First-principles data

Task: estimate the r2SCAN+SOC result for tetragonal V2FeIr9 (P4/mmm, No. 123).
Answer: magnetic anisotropy constant 1.20 MJ/m³ and magnetic anisotropy energy 1.2 meV per magnetic atom

Task: estimate the DFT-HSE06 result for cubic Ba8EuB6N12 (Pm-3m, No. 221).
Answer: theoretical band gap 1.9 eV

Task: estimate the DFT-r2SCAN result for orthorhombic La3Rh2Ga9 (Immm, No. 71).
Answer: field gradient Vzz (Rh) -1.19 ×10²¹ V/m² and field gradient's asymmetry (Rh) 0.77

Task: estimate the DFT-r2SCAN result for rhombohedral BaPd4O8 (R-3m, No. 166).
Answer: mean electron effective mass 6.10 m_e

Task: estimate the DFT-r2SCAN result for monoclinic AgIn6Ga3 (P21/c, No. 14).
Answer: mean Bader charge (Ag) -0.46 e, mean Bader charge (In) 0.17 e and mean Bader charge (Ga) -0.19 e

Task: estimate the DFT-r2SCAN result for SmPt2Si2 (P4/nmm).
Answer: absorption of a small sphere in water (400 to 700 nm) 20 μm²/μm³ and absorption of a small sphere in water (700 to 1350 nm) 7.5 μm²/μm³

Q: What does DFT-r2SCAN give for Ca4Pt3Au (Pmm2)?
A: The plasma frequency is 3.77 eV, the rms Fermi velocity is 6.83 ×10⁵ m/s, the resistivity times mean free path is 25.1 ×10⁻¹⁶ Ω m², the lowest plasma frequency is 2.74 eV, the highest plasma frequency is 4.56 eV and the resistivity times mean free path along best axis is 18.9 ×10⁻¹⁶ Ω m².

Task: estimate the r2SCAN+U result for NaCr2ThO8 (I-4m2).
Answer: mean Bader charge (Na) 0.90 e, mean Bader charge (Cr) 2.17 e, mean Bader charge (Th) 2.87 e and mean Bader charge (O) -1.01 e

Task: estimate the DFT-r2SCAN result for Ba2CaAg (P4mm).
Answer: plasma frequency 2.35 eV, rms Fermi velocity 4.35 ×10⁵ m/s, resistivity times mean free path 41.1 ×10⁻¹⁶ Ω m², lowest plasma frequency 1.45 eV, highest plasma frequency 2.69 eV and resistivity times mean free path along best axis 31.4 ×10⁻¹⁶ Ω m²

Task: estimate the DFT-HSE06 result for monoclinic ZnGa2VO6 (C2/c, No. 15).
Answer: sizes of the largest moments within atomic spheres (V) 0.74 μB

Q: What does r2SCAN shifted to the HSE06 gap give for monoclinic Zr2RhIrBi2 (Pm, No. 6)?
A: The refractive index at 589 nm (nearly perpendicular to the ab plane) is 4.91, the refractive index at 589 nm (at 5° from a) is 4.94 and the refractive index at 589 nm (along b) is 4.94.

Q: What does DFT-r2SCAN give for orthorhombic Sr2ZnZrS5 (Cmc21, No. 36)?
A: The electrons per atom (filled shells, Zn 3d) is 10, the band centre from the valence band top (filled shells, Zn 3d) is -6.08 eV, the electrons per atom (filled shells, Zr 4d) is 2.6, the electrons per atom (filled shells, S 3p) is 5.1 and the band centre from the valence band top (filled shells, S 3p) is -2.06 eV.